At the r2SCAN+U level, the (111) surface of HfTiO4 [P2/c] shows a surface energy of 1.2 J/m2.
According to r2SCAN meta-GGA, PdSe(10-10) [P6_3/mmc, No. 194] has a work function of 5.4 eV.
At the r2SCAN meta-GGA level, the He interstitial (He_i) in Na3Lu4YAg2O10 [R-3m, No. 166] shows a change of the cell's net moment with one He atom added of 0.00 μB.
According to r2SCAN meta-GGA, a neutral missing S atom (V_S) in Sc4GaS2 [Cmcm, No. 63] (S-rich) has a formation energy of 4.8 eV.
At the revTPSS level, KMo5SeS9 [P-1, No. 2] shows a magnetic moment of 0.0 μB/atom.
According to r2SCAN+U, BaZnO2 [P3_121, No. 152] has a formation energy of -2.3 eV/atom.
At the an optimally tuned hybrid (PBE-based, with a spin-orbit correction) level, C3AsN3F8 [C2/c] shows a theoretical excess of the least direct gap over the band gap, by the optimally tuned hybrid of 0.00 eV.
At the r2SCAN, harmonic level, ZrGaSi [Cmcm, No. 63] shows a lowest optical phonon at Γ (negative if imaginary) by r2SCAN of 40 cm⁻¹, a highest phonon at Γ without the LO shift by r2SCAN of 398 cm⁻¹, a lowest phonon among the waves that double the cell (negative if imaginary) by r2SCAN of 21 cm⁻¹, a most imaginary phonon (negative, or 0 if there is none) by r2SCAN of 0 cm⁻¹, a top of the phonon spectrum by r2SCAN of 408 cm⁻¹ and a mean phonon frequency by r2SCAN of 205 cm⁻¹.
At the r2SCAN+rVV10 level, PdBi [P6_3/mmc, No. 194] shows a density of 11.75 g/cm³, an energy above competing phases of -44 meV/atom, a cohesive energy of 3.80 eV/atom and a states at Fermi level of 0.42 per eV per atom. When it is measured, the density is 11.88 g/cm³ (sobolevskite, X-ray density).
According to r2SCAN meta-GGA, the (001) surface of GeAs2O5 [P21] has a surface energy of 0.0 J/m2.
According to r2SCAN+rVV10, MnSn3O8 [P2/c] has a mass that the first step gives off as O2 of 1.8 %.
At the r2SCAN meta-GGA level, Ru14B9 [P-6, No. 174] shows a magnetic moment of 0.0 μB/atom.